DFT results

At the GGA-PBEsol level, TaMoN2 (P4/mmm) shows an E_form of -0.68 eV atom⁻¹.